{"formula": "Ca₂LaSbN", "sg": "P4/mmm", "xc": "r2SCAN meta-GGA", "mean interband ε2 from 800 to 2500 nm": 7.1}
{"formula": "MgTi₂Ir₂CuAl₂", "sg": "P-4m2", "xc": "r2SCAN meta-GGA", "mean interband ε2 from 800 to 2500 nm": 7.1}
{"formula": "HfNiIr2", "sg": "P4/mmm", "xc": "r2SCAN meta-GGA", "mean interband ε2 from 800 to 2500 nm": 37}
{"formula": "ScNi₂Si₂", "sg": "P4/nmm", "xc": "r2SCAN meta-GGA", "mean interband ε2 from 800 to 2500 nm": 24}
{"formula": "NbCo₂Cu", "sg": "P4/mmm", "xc": "r2SCAN meta-GGA", "mean interband ε2 from 800 to 2500 nm": 40}
{"formula": "Y3RhPt2AlSn2", "sg": "Amm2", "xc": "r2SCAN meta-GGA", "mean interband ε2 from 800 to 2500 nm": 16}
{"formula": "SnIrSe₄", "sg": "C2/m", "xc": "r2SCAN+rVV10", "mean interband ε2 from 800 to 2500 nm": 10}
{"formula": "Ti3NbIn2", "sg": "Cmmm", "xc": "r2SCAN meta-GGA", "mean interband ε2 from 800 to 2500 nm": 39}
{"formula": "MgIn₃Sn₃", "sg": "R-3", "xc": "r2SCAN meta-GGA", "mean interband ε2 from 800 to 2500 nm": 107}
{"formula": "Ti₃GeC", "sg": "Pnma", "xc": "r2SCAN meta-GGA", "mean interband ε2 from 800 to 2500 nm": 27}
{"formula": "YNi₄In₈", "sg": "I4/mmm", "xc": "r2SCAN meta-GGA", "mean interband ε2 from 800 to 2500 nm": 36}
{"formula": "NiSbTe", "sg": "Pmn2₁", "xc": "r2SCAN meta-GGA", "mean interband ε2 from 800 to 2500 nm": 27}
{"formula": "Sr2Cu3Si5", "sg": "Ibam", "xc": "r2SCAN meta-GGA", "mean interband ε2 from 800 to 2500 nm": 34}
{"formula": "ZrPdP", "sg": "P-62m", "xc": "r2SCAN meta-GGA", "mean interband ε2 from 800 to 2500 nm": 22}
{"formula": "NbSiP", "sg": "I4/mmm", "xc": "r2SCAN meta-GGA", "mean interband ε2 from 800 to 2500 nm": 28}
{"formula": "TiPd2Au2", "sg": "P21/m", "xc": "r2SCAN meta-GGA", "mean interband ε2 from 800 to 2500 nm": 36}